{"formula": "Ba3Mg3CdAu4", "sg": "Cm", "xc": "WC", "remark": "doubtful: it includes the strain energy of another functional's geometry", "ΔEf [eV per atom]": -0.61}
{"formula": "Ta2MnPd9", "sg": "I4/mmm", "case": "-1.2% uniaxial strain along [100]", "xc": "r2SCAN+rVV10", "remark": "not the ground state", "magnetic moment [μB per atom]": 0.42}
{"formula": "Mo2HfPtSe8", "sg": "P2/m", "case": "at 2 GPa", "xc": "r2SCAN+rVV10", "lattice parameter along the a axis [Å]": 6.243, "lattice parameter b [Å]": 3.518, "length of lattice vector c [Å]": 11.60, "mass per unit volume [g/cm3]": 7.804, "average distance from each atom to its closest neighbor [Å]": 2.549, "mean Hf-site bond distance (CN = 6) [Å]": 2.633}
{"formula": "MoAu2", "sg": "Immm", "xc": "PBEsol+DMFT", "largest persistent d-electron local moment in the paramagnet [Bohr magnetons]": 0.607, "largest equal-time local magnetic moment of any d shell [Bohr magnetons]": 1.945, "quasiparticle mass enhancement": 1.397}